Simulation summary

PBE run on Nb5Si3 [P63/mcm], at 4 GPa finished: relative volume change = -2.040 %